DFT results

RuIr intermetallic in P4/mmm, (1 1 0) surface plane, 9.5 Å thick / PBE / vacuum work function 5.31 eV
PtCrSb2 (platinum chromium antimonide), thin film exposing the (10-10) face, about 7 Å thick, with phosphorus in place of the outermost antimony / LDA / magnetic moment per atom 0.74 μB/atom
NbW2MoSe8 (niobium tungsten molybdenum selenide) in Pmm2 / r²SCAN+rVV10 / average DOS within approximately ±0.4 eV of the Fermi level 0.264 states/eV per atom
SnSiC2 in R3m / LDA / theoretical minimum direct band gap 2.181 eV